Calculated properties

r2SCAN meta-GGA gives SrCa2O3 (Immm, no. 71) a modulus of rigidity of 72 GPa and a Young's modulus of elasticity of 176 GPa.